Cl2I4K2Zr in No. 12 | DFT (r2SCAN) | avg. NN distance at the Zr site (2 neighbors): 2.449 Å